{"formula": "amorphous SiO2 with 4.1 OH per nm²", "case": "reaction OH* + FC6H4NH2 → C6H5FN* + H2O, 1.45 nm² cell", "xc": "r²SCAN+rVV10", "remark": "not checked against measurements; one patch of a glass that a learned potential made; the slab has a lower form", "energy change of reaction from isolated reactants to adsorbed products [eV]": -0.39, "E(separated products) − E(separated reactants) [eV]": 0.11, "product desorption energy [eV]": 0.51}
{"formula": "hydroxylated monoclinic ZrO2(-111), with 4.5 bridging OH per nm², carrying the product of O-H* + RuCp2 → O-Ru(C5H5)* + CpH", "case": "reaction Ru(C5H5)* + H2 → RuH(C5H5)* + H* (with that H on an atom that held the fragment), A = 1.33 nm² per cell", "xc": "r²SCAN+rVV10", "remark": "not checked against measurements; the precursor's own reaction is doubtful", "energy change of reaction from isolated reactants to adsorbed products [eV]": -0.56}
{"formula": "clean TiN(100) surface", "case": "reaction Mo(NMe2)4 → C8H23MoN4* + H* (by C-H scission, on the surface's metal atoms; Mo(NMe2)4 = tetrakis(dimethylamido)molybdenum) at a full inhibitor layer of aniline (bound by aniline → C6H6N* + ½ H2; 4.5 per nm²), less one molecule per cell,, A = 1.78 nm² per cell", "xc": "optB88-vdW//r²SCAN+rVV10", "remark": "not checked against measurements; other bonds change too", "energy change of reaction from isolated reactants to adsorbed products [eV]": 0.22}
{"formula": "the reaction SiHI3* → SiHI2* + I* on Si-terminated NiSi2(111)", "xc": "rev-vdW-DF2", "remark": "not checked against measurements", "ΔE_rxn (species adsorbed separately) [eV]": -1.16}